Task: estimate the harmonic transition-state theory on rev-vdW-DF2 result for SiH₂CH₃* dissociation to SiHCH₃* and H* on NiSi(010) with mixed Ni/Si termination (indexed with b < a < c) (remark: this method missed its lab check on barriers; the path may not begin at the reactant's pose; no saddle, as the path falls straight to the products).
Answer: log10 of the backward rate constant in s⁻¹ (300 °C, per site at unit coverages) 7.8